DFT results

* NbTaAgNaO₆ [R3, #146]: MACE-MPA-0 (machine-learned potential) (remark: without LO-TO splitting) highest zone-center phonon frequency 746 cm⁻¹
* B2 MnNi [Pm3̄m, #221], lattice parameters set to NiZn values: GGA-PBE (remark: without LO-TO splitting) highest zone-center phonon frequency 256 cm⁻¹
* PdCoSi₂ [P4mm, #99]: PET-OMat-S (machine-learned potential) (remark: without LO-TO splitting) highest zone-center phonon frequency 374 cm⁻¹
* TiWAl6 [C2/m]: PET-OMat-S (machine-learned potential) (remark: without LO-TO splitting) highest zone-center phonon frequency 367 cm⁻¹